First-principles data

crystal	space group	system	theory	remark	result
near-interface O_As in an Al2O3/In0.5Ga0.5As(001) stack with an As-terminated In0.5Ga0.5As surface	-	7.3 Å into the In0.5Ga0.5As from interface 1, the upper As-terminated (001) face of In0.5Ga0.5As against Al2O3, at a site bonded to 2 Ga + 2 In	TASK	one site in one model; shallow levels aren't counted	most stable defect charge state with the Fermi energy at the valence-band maximum of In0.5Ga0.5As 1 e; stable charge q at the In0.5Ga0.5As conduction-band edge Fermi level position -1 e
hydroxylated anatase TiO2(001), with 4.7 terminal OH per nm²	-	C atom (in C3H9O3Ti; bonded to 3 H and O; one of 3 alike) of the adsorbed product of the step O-H* + Ti(OMe)4 → O-Ti(OMe)3* + MeOH, coverage 0.78 per nm²	r2SCAN ΔSCF on r2SCAN+rVV10 geometries	not checked against measurements; the real surface's full reconstruction is left out; the product may have lower forms	core-level C 1s binding-energy shift (relative to C bonded to 3 H and O in gaseous Ti(OMe)4) -0.20 eV; initial-state part of the C 1s shift (relative to C bonded to 3 H and O in gaseous Ti(OMe)4) 1.03 eV; final-state (screening) part of the C 1s shift (relative to C bonded to 3 H and O in gaseous Ti(OMe)4) -1.23 eV
α-quartz germanium dioxide	P3121, #152	substitutional Y on the Ge site, charge +1, spin 1, about C1 symmetry, nucleus: Y with 7 O at 2.01 to 2.87 Å, part of the defect, 3.27 Å from the atom with the most spin	DD-PBE0 on HSE06 geometries	a lower, rearranged state exists; the ground state is unsure	atomic spin population (Voronoi partitioning) -0.006 electrons
amorphous In-Ga oxide (In:Ga = 2:1)	-	Ga atom (bonded to 5 O; 3.99 Å from the defect) at an O vacancy (charge 0; the missing O was bonded to 4 In; nearest metals In at 1.6 Å, In at 2.2 Å, In at 2.2 Å, In at 2.6 Å and In at 3.6 Å)	r²SCAN	not checked against measurements; a learned potential made the glass; with the core hole its sign may differ	Ga 1s binding energy shift without final-state effects, relative to the Ga average in the defect-free film -0.29 eV; initial-state contribution to the Ga 1s binding energy shift, referenced to the same atom with no defect present -0.02 eV
hydroxylated Al2O3(0001) of the α phase, with 15.3 bridging OH groups per nm²	-	reaction O-H* + O-Ti(OH)3* → (O)2Ti(OH)2* + H2O (condensation; following O-H* + TiCl4 → O-TiCl3* + HCl and then O-TiCl3* + H2O → O-TiCl2(OH)* + HCl and then O-TiCl2(OH)* + H2O → O-TiCl(OH)2* + HCl and then O-TiCl(OH)2* + H2O → O-Ti(OH)3* + HCl; the grafted Ti is bonded to one O and two OH of the surface), 1.37 nm² cell	RPBE//r2SCAN+rVV10	not checked against measurements	activation energy E_a 0.61 eV; E(TS) − E(adsorbed products) 0.44 eV; overall barrier E_b (biggest climb from any state to a downstream state, up to and including desorption) 0.61 eV
a single Hf adatom at a B step (with a triangular microfacet) of Pd(111)	-	-	transition-state theory on r2SCAN+rVV10 with PBEsol's prefactor	this method missed its lab check on barriers; the adatom is metastable, as it's lower once it enters or rearranges the surface; the slab's magnetism may be an artefact; only a scale, as the barrier is under 3 kT	terrace diffusion hop rate per path at 25 °C 1.2e+11 s⁻¹; terrace diffusion hop rate per path at 100 °C 2.2e+11 s⁻¹; terrace diffusion hop rate per path at 250 °C 4.3e+11 s⁻¹; terrace diffusion hop rate per path at 400 °C 6.2e+11 s⁻¹
Si2H6* dissociation to 2 SiH3* on the Si termination of NiSi2(111), precovered with 9.5 Cl per nm²	-	1.15 nm² cell	RPBE//rev-vdW-DF2	the surface itself rearranges; the layer rearranges into a higher form than its reference, and a lower one may exist; no saddle, and the path may rise further; the reactant is unbound in this method, so this means little	energy of the highest point on the proposed path relative to the adsorbed reactant 4.17 eV
Cu	Fm-3m	K migration by the vacancy mechanism, on Cu's site, paired with a vacancy of Cu	r²SCAN	this method missed its lab check on differences between solutes	E_a for diffusion, equilibrium c_v 1.24 eV; activation energy of diffusion at a fixed vacancy concentration 0.08 eV